Calculations on the (001) surface of NbPdSi (space group Pnma, No. 62) (11.2 Å thick film) with DFT-PBE yield a mean nearest-neighbour distance of 2.527 angstrom, a vertical distance between the film's topmost and bottommost nuclei of 9.671 angstrom and a closest atom–atom distance of 2.429 angstrom.